DFT results

Within r2SCAN+U+rVV10, monoclinic C₄H₆Mn₂O₆ in P2₁/c is found to have an effective mass of electrons along the crystallographic a axis of 1.1 m_e, an electron effective mass perpendicular to the ab plane of 2.0 m_e and a conduction-band effective mass along b of 3.0 m_e.

Li4PbTiO6 in C2 was studied in DFT (r2SCAN), where its conduction-band effective mass along b equals 0.68 m_e, its effective electron mass at 5° to the a direction equals 0.74 m_e and its effective mass of electrons at an angle of 5° to the normal of the ab plane equals 15 m_e.

Rb2Ag2NpSe4 in C2/m was studied in r2SCAN+rVV10, where its conduction-band effective mass along b equals 4.7 m_e, its effective mass of conduction electrons along a direction inclined 5° to the reciprocal lattice vector a* equals 5.4 m_e and its electron effective mass at 5° from the c axis equals 16 m_e.

Cs4PdP2Se8 in P21/c was studied in r2SCAN+rVV10, where its conduction-band effective mass along b equals 2.3 m_e, its effective mass of electrons at an angle of 8° to the normal of the ab plane equals 6.0 m_e and its effective electron mass at 8° to the a direction equals 17 m_e.

rhombohedral K₄La₃CeS₈ in R3̄m was studied in r2SCAN+rVV10, where its me* (∥ ab) equals 1.8 m_e and its electron effective mass along the c axis equals 1.4 m_e.

orthorhombic hydrogen selenide (H₂Se) in Pbcm was studied in r2SCAN+rVV10, where its conduction-band effective mass along b equals 0.29 m_e, its effective mass of electrons along the crystallographic a axis equals 0.43 m_e and its electron effective mass along the c axis equals 0.63 m_e.

monoclinic C₆H₁₀CoN₂O₈ in C2/c was studied in r2SCAN+U+rVV10, where its conduction-band effective mass along b equals 2.2 m_e, its effective electron mass at 9° to the [101] direction equals 2.6 m_e and its effective electron mass at 13° to the [101̄] direction equals 9.2 m_e.

Within r2SCAN+rVV10, trigonal BaAg₂Te₂ in P3̄m1 is found to have a me* (∥ ab) of 0.15 m_e and an electron effective mass along the c axis of 0.19 m_e.

trigonal NaPbLaBr₆ in P3̄1c was studied in r2SCAN+rVV10, where its me* (∥ ab) equals 7.1 m_e and its electron effective mass along the c axis equals 4.6 m_e.

TlSrAlF6 in Imma was studied in DFT (r2SCAN), where its effective mass of electrons along the crystallographic a axis equals 0.62 m_e, its electron effective mass along the c axis equals 1.2 m_e and its conduction-band effective mass along b equals 1.3 m_e.

Within r2SCAN+rVV10, orthorhombic C₂O₂Cl₂ in Pbca is found to have an effective mass of electrons along the crystallographic a axis of 2.5 m_e, a conduction-band effective mass along b of 7.0 m_e and an electron effective mass along the c axis of 7.0 m_e.

GeSeBr2 in Pnna was studied in r2SCAN+rVV10, where its conduction-band effective mass along b equals 0.47 m_e, its effective mass of electrons along the crystallographic a axis equals 0.54 m_e and its electron effective mass along the c axis equals 0.60 m_e.

Within DFT (r2SCAN), Sr2CePaO6 in P21/c is found to have an effective electron mass at 13° to the a direction of 15 m_e and an effective mass of electrons at an angle of 13° to the normal of the ab plane of 42 m_e.

Within DFT (r2SCAN), orthorhombic tungsten trioxide (WO₃) in P2₁2₁2₁ is found to have an effective mass of electrons along the crystallographic a axis of 0.41 m_e, a conduction-band effective mass along b of 0.57 m_e and an electron effective mass along the c axis of 15 m_e. In experiments on WO3 (P21/c), the electron mass is 0.9 m_e (298 K, approximate value).

rhombohedral Rb₂AmTe₃O₁₂ in R3̄m was studied in DFT (r2SCAN), where its me* (∥ ab) equals 7.1 m_e and its electron effective mass along the c axis equals 4.3 m_e.

tetragonal Ga₂PoSe₂ in I4₁md was studied in r2SCAN+rVV10, where its me* (∥ ab) equals 0.34 m_e and its electron effective mass along the c axis equals 0.38 m_e.

monoclinic NaPuO(PO₄) in C2/c was studied in DFT (r2SCAN), where its electron effective mass along the c axis equals 1.7 m_e.

Within DFT (r2SCAN), monoclinic ordered Sr₀.₂₅Ca₀.₇₅SnO₃ in Pm is found to have an electron effective mass at 2° from the c axis of 0.38 m_e, a conduction-band effective mass along b of 0.42 m_e and an effective mass of conduction electrons along a direction inclined 2° to the reciprocal lattice vector a* of 0.45 m_e.

Ba5P3H in P63/mcm was studied in r2SCAN+rVV10, where its me* (∥ ab) equals 0.93 m_e and its electron effective mass along the c axis equals 0.30 m_e.

Within DFT (r2SCAN), triclinic K₄WO₅ in P1̄ is found to have an effective mass of conduction electrons along a direction inclined 21° to the reciprocal lattice vector a* of 0.84 m_e, an effective electron mass at 15° to the [11̄0] direction of 0.94 m_e and an electron effective mass at 13° from the c axis of 1.5 m_e.

orthorhombic Ca₃PdAs₂ in Pnma was studied in DFT (r2SCAN), where its conduction-band effective mass along b equals 0.65 m_e, its electron effective mass along the c axis equals 0.67 m_e and its effective mass of electrons along the crystallographic a axis equals 1.5 m_e.

tetragonal Pb₂ZnF₆ in P4₂/ncm was studied in DFT (r2SCAN), where its me* (∥ ab) equals 0.77 m_e and its electron effective mass along the c axis equals 0.81 m_e.

Within DFT (r2SCAN), orthorhombic CaTiO3 in Pnma is found to have a conduction-band effective mass along b of 0.75 m_e, an effective mass of electrons along the crystallographic a axis of 1.0 m_e and an electron effective mass along the c axis of 1.1 m_e.

Within DFT (r2SCAN), monoclinic Li₃Y₂PuSe₆ in C2/m is found to have an effective electron mass at 2° to the a direction of 8.7 m_e, a conduction-band effective mass along b of 18 m_e and an effective mass of electrons at an angle of 2° to the normal of the ab plane of 40 m_e.

tetragonal Rb₂TaSeCl₅ in I4mm was studied in r2SCAN+rVV10, where its me* (∥ ab) equals 1.3 m_e.

Within r2SCAN+rVV10, InSb3S6 in Cmc21 is found to have an effective mass of electrons along the crystallographic a axis of 0.37 m_e, an electron effective mass along the c axis of 0.77 m_e and a conduction-band effective mass along b of 3.4 m_e.

Within r2SCAN+rVV10, CsRbBr2 in P4/mmm is found to have a me* (∥ ab) of 0.32 m_e and an electron effective mass along the c axis of 0.33 m_e.

Sr2Cu2ZrS5 in C2/m was studied in DFT (r2SCAN), where its conduction-band effective mass along b equals 0.31 m_e, its electron effective mass at 26° from the c axis equals 0.56 m_e and its effective mass of conduction electrons along a direction inclined 26° to the reciprocal lattice vector a* equals 3.3 m_e.

tetragonal LaNpO₂I₂ in P4mm was studied in r2SCAN+rVV10, where its me* (∥ ab) equals 7.3 m_e and its electron effective mass along the c axis equals 3.8 m_e.

rhombohedral barium orthothiophosphate (Ba₃P₂S₈) in R3̄m was studied in r2SCAN+rVV10, where its me* (∥ ab) equals 0.38 m_e and its electron effective mass along the c axis equals 0.64 m_e.

Li2Ge2O5 in Ccc2 was studied in DFT (r2SCAN), where its electron effective mass along the c axis equals 0.49 m_e, its conduction-band effective mass along b equals 0.54 m_e and its effective mass of electrons along the crystallographic a axis equals 0.55 m_e.

tetragonal ordered CaSe₀.₂₅S₀.₇₅ in P4/mmm was studied in DFT (r2SCAN), where its me* (∥ ab) equals 0.42 m_e and its electron effective mass along the c axis equals 0.44 m_e.